MgPb2SnTe4 [C2/m] by PET-OMat-S (machine-learned potential) → bulk modulus 41 GPa